Rh$_2$CoGe (I4/mmm) / DFT-LDA / formation energy per atom -0.25 eV/atom
SrSbS$_4$ (P$\bar{1}$), biaxially strained by +1.5% in the (001) plane / hybrid DFT (HSE06) / computed smallest direct gap 1.846 eV
Co$_4$NiAl$_3$ (P4mm) / WC / magnetic moment per atom 0.60 Bohr magnetons per atom
Ba2Zn7Tl (P-4m2) / DFT (r2SCAN) / formation energy per atom -0.20 eV/atom
Nb$_6$MoRu (Cmmm) / PET-OMat-S (machine-learned potential) / atomic volume 17.4 Å³/atom
CoPtSe$_4$ (C2/m) / PET-OMat-S (machine-learned potential) (remark: doubtful: it includes the strain energy of another functional's geometry) / formation energy per atom -0.33 eV/atom
Ni$_3$In (I4/mmm) / PET-OMat-S (machine-learned potential) (remark: without LO-TO splitting) / ω$_{max}$(Γ) 251 1/cm
chalcopyrite-type ZnSiP$_2$, +1.6% (001) biaxial strain, out-of-plane dimension fixed / TASK / conduction-band effective mass 0.37 m₀ [experiment: unstrained ZnSiP2 (I-42d): electron mass 0.11 m_e]